According to r2SCAN meta-GGA, Sc3Co2Pt in P4/mmm, No. 123 has a modulus of rigidity of 65.1 GPa, an E of 165 GPa, a negative ratio of transverse to axial strain of 0.26, a mass per unit volume of 7.60 g/cm^3, a K of 117 GPa and a universal anisotropic index of 0.01. At the r2SCAN meta-GGA level, PdSO4 in C2/c, No. 15 shows an electron effective mass of 3.90 m₀. At the r2SCAN meta-GGA level, Mg2PtSn2 in C2/m shows a 5d-projected local density of states at the Fermi level per eV per platinum atom of 0.20, a 5s-projected local density of states at the Fermi level per eV per tin atom of 0.045 and a 5p-projected local density of states at the Fermi level per eV per tin atom of 0.51. According to r²SCAN+rVV10, C15H11BrO2S in P-1, No. 2 has an electron effective mass at 18° from the normal to the ac plane of 4.7 m₀, a conduction-band effective mass at 12° from [1−11] of 6.7 m₀ and a conduction-band effective mass at 20° from [10−1] of 18 m₀. At the r2SCAN meta-GGA level, YHf2Sn in Cmcm, No. 63 shows an elastic stiffness C44 of 50.6 GPa, an elastic stiffness C55 of 90.3 GPa and an elastic stiffness C66 of 52.4 GPa. According to r²SCAN shifted to the HSE06 gap with spin–orbit coupling, CsTl2Bi2Cl9 in P-3m1, No. 164 has a refractive index at 589 nm (E ⊥ c) of 2.20 and a refractive index n in the crystallographic c direction at λ = 589 nm of 2.24. According to r2SCAN meta-GGA, SrCaZnSi3 in Fmmm, No. 69 has an unscreened free-electron (Drude) plasma energy of 3.42 eV, a lowest of the three principal unscreened plasma energies of 2.26 eV, a lowest plasmon excitation energy of 13.39 eV, a solar absorptance of an opaque sample of 58 %, a luminous transmittance of a 10 nm thick film of 50 % and a width of the photon-energy range with hyperbolic dispersion of 0.00 eV. According to r²SCAN+U shifted to the HSE06 gap, In3CrF6 in Fm-3m, No. 225 has an α_direct at λ = 589 nm of 0.00 per μm and a η_max of an ideal 0.5 μm thick solar cell (direct transitions only) of 3.0 %. At the r2SCAN meta-GGA level, Sr5Ir2Zn5 in C2/m, No. 12 shows a distance between the nearest iridium and zinc atoms of 2.46 Å, a minimum Zn–Zn interatomic distance of 3.04 Å, a distance between the nearest strontium and iridium atoms of 3.15 Å and a distance between the nearest strontium and zinc atoms of 3.17 Å. At the r2SCAN meta-GGA level, Sc5Rh6Sn in Immm, No. 71 shows an absorption cross section per unit volume of a small sphere in water from 400 to 700 nm of 18 μm²/μm³ and an absorption cross section per unit volume of a small sphere in water from 700 to 1350 nm of 5.9 μm²/μm³. According to r2SCAN meta-GGA, LiPuSe2 in R-3m, No. 166 has a valence band effective density of states Nv at 300 K of 9.8e+18 cm^-3, an E(VB) − E(VB−1) in the spin channel of the valence-band maximum of 0.64 eV and an energy offset to the valence-band maximum of the other spin channel of 1.56 eV. According to HSE06 hybrid DFT, CuAuSeS3 in P2_1/m, No. 11 has a calculated lowest direct bandgap of 1.55 eV, a calculated Eg^SOC of 1.09 eV and a calculated direct band gap with SOC of 1.59 eV. At the r2SCAN meta-GGA level, Ba3Pd2 in R-3c, No. 167 shows an average volume per atom of 40 Å^3/atom. At the r2SCAN meta-GGA level, Gd2O2(CN2) in P-3m1, No. 164 shows a modulus of rigidity of 26.6 GPa, an E of 74.5 GPa, a negative ratio of transverse to axial strain of 0.40, a mass per unit volume of 6.31 g/cm^3, a K of 123 GPa and a universal anisotropic index of 4.9. According to r2SCAN meta-GGA, Pu4C2Cl5 in Immm, No. 71 has a Vzz at the C nucleus of -2.19 ×10²¹ V/m² and an EFG asymmetry parameter η at the C site of 0.17. According to r²SCAN+rVV10, TlCa2PuCl8 in P2/m, No. 10 has an E above hull of 79 meV/atom, an atomization energy per atom of 4.13 eV/atom, a mass per unit volume of 3.77 g/cm^3 and a SOC-corrected formation energy of -2.355 eV/atom.